Formula  Symmetry  Case  Method  Remark  Result
Hf<sub>2</sub>TiSe<sub>3</sub>Te<sub>3</sub>  Cm  -  PBE+D3(BJ)  -  cell volume per atom 25.3 Å³ per atom
ordered In<sub>0.2</sub>Ga<sub>0.4</sub>Al<sub>0.4</sub>As  Imm2  -  DFT-LDA  -  isotropic aggregate V<sub>P</sub> 5.040 km/s; S-wave velocity of the polycrystalline material 2.833 km/s; elastic Debye temperature θ<sub>D</sub> 328.8 K
ordered PbS<sub>0.8</sub>Se<sub>0.2</sub>(11-20) surface  R-3m  6.3 Å thick film  GGA-PBEsol  -  work function φ 4.27 eV
tetragonal γ-LiAlO<sub>2</sub>  -  -  GGA-PBEsol  -  electron band mass 0.46 mₑ
Si<sub>3</sub>GeSn<sub>2</sub>  P3m1  neutral V<sub>Ge</sub> center, 24-site supercell  vdW-DF-cx  doubtful  average DOS within approximately ±0.4 eV of the Fermi level 0.258 states/eV per atom
GeSe  R3m  -  rev-vdW-DF2  -  Voigt–Reuss–Hill shear modulus 25.85 GPa; Hill Young's modulus E<sub>H</sub> 63.63 GPa; C11 98.40 GPa; C12 24.96 GPa; C13 25.04 GPa; C33 40.30 GPa
MgNiO<sub>2</sub>  R-3m  -  GGA-PBE  -  cell length a 3.012 angstrom; lattice parameter c 14.42 angstrom; crystallographic density D<sub>x</sub> 5.057 g/cm3; mean nearest-neighbour (NN) spacing 2.110 angstrom; minimum atomic pair distance r<sub>min</sub> 2.107 angstrom
ZrTi<sub>2</sub>N<sub>3</sub>(001) surface  Immm  18.6 Å thick film  DFT-LDA  -  average DOS within approximately ±0.2 eV of the Fermi level 0.441 states/eV per atom